Calculated properties

double perovskite Ba2MnMoO6 (Fm-3m) | DFT-LDA | TD-DFT reflectivity R at λ = 58.4 nm: 20.48 % | TD-DFT reflectivity R at λ = 30.4 nm: 1.57 % | TD-DFT optical penetration depth δ_p at λ = 58.4 nm: 4.3 nm | TD-DFT optical penetration depth δ_p at λ = 30.4 nm: 15.2 nm
L21 Ru2MnGa | DFT-LDA | TD-DFT reflectivity R at λ = 58.4 nm: 17.7 % | TD-DFT reflectivity R at λ = 30.4 nm: 0.60 % | TD-DFT optical penetration depth δ_p at λ = 58.4 nm: 6.7 nm | TD-DFT optical penetration depth δ_p at λ = 30.4 nm: 22.0 nm
Y2Ir2O7 (yttrium iridate) (Fd-3m) | DFT-LDA | TD-DFT reflectivity R at λ = 58.4 nm: 8.3 % | TD-DFT reflectivity R at λ = 30.4 nm: 3.07 % | TD-DFT optical penetration depth δ_p at λ = 58.4 nm: 7.6 nm | TD-DFT optical penetration depth δ_p at λ = 30.4 nm: 10.6 nm
Ba2YIrO6 (Fm-3m) | DFT-LDA | TD-DFT reflectivity R at λ = 58.4 nm: 17.3 % | TD-DFT reflectivity R at λ = 30.4 nm: 1.7 % | TD-DFT optical penetration depth δ_p at λ = 58.4 nm: 4.7 nm | TD-DFT optical penetration depth δ_p at λ = 30.4 nm: 18.3 nm
vacancy-ordered double perovskite Cs2WCl6 (Fm-3m) | DFT-LDA | TD-DFT reflectivity R at λ = 58.4 nm: 13.4 % | TD-DFT reflectivity R at λ = 30.4 nm: 0.29 % | TD-DFT optical penetration depth δ_p at λ = 58.4 nm: 9.3 nm | TD-DFT optical penetration depth δ_p at λ = 30.4 nm: 69.5 nm
niobium vanadium phosphide (NbV2P) (P42/n) | r2SCAN meta-GGA | TD-DFT reflectivity R at λ = 58.4 nm: 31.1 % | TD-DFT reflectivity R at λ = 30.4 nm: 0.95 % | TD-DFT optical penetration depth δ_p at λ = 58.4 nm: 9.9 nm | TD-DFT optical penetration depth δ_p at λ = 30.4 nm: 12.5 nm
strontium zinc molybdenum fluoride (SrZnMoF7) (P21/c) | r2SCAN meta-GGA | TD-DFT reflectivity R at λ = 58.4 nm: 5.18 % | TD-DFT reflectivity R at λ = 30.4 nm: 0.89 % | TD-DFT optical penetration depth δ_p at λ = 58.4 nm: 9.7 nm | TD-DFT optical penetration depth δ_p at λ = 30.4 nm: 14.5 nm
vacancy-ordered double perovskite Cs2TcCl6 (Fm-3m) | DFT-LDA | TD-DFT reflectivity R at λ = 58.4 nm: 13.0 % | TD-DFT reflectivity R at λ = 30.4 nm: 0.35 % | TD-DFT optical penetration depth δ_p at λ = 58.4 nm: 9.3 nm | TD-DFT optical penetration depth δ_p at λ = 30.4 nm: 76.4 nm